{"compound": "sulvanite-type Cu3Te4V (100) surface", "method": "r²SCAN", "surface formation energy [J/m²]": 0.43}
{"compound": "AlPtSc (201) surface", "space_group": "Pnma, no. 62", "method": "r²SCAN", "surface formation energy [J/m²]": 1.63}